DFT results

monoclinic SrFeP2O7 in P21/c; r²SCAN+U; ratio of bulk to shear moduli (K/G): 1.79; compressional wave velocity: 5.71 km s⁻¹; transverse acoustic velocity: 3.23 km s⁻¹; average elastic wave velocity vm: 3.59 km s⁻¹; Debye temperature TD: 456 K; minimum phonon thermal conductivity: 1.2 W/(m K)
triclinic Ag3Mn(IO3)6 in P-1; r2SCAN meta-GGA; EFG Vzz (Mn): -3.10 ×10²¹ V/m²; η of the EFG at Mn: 0.43; magnitude of CQ(Mn): 24.7 MHz; highest nuclear quadrupole resonance frequency of manganese: 7.18 MHz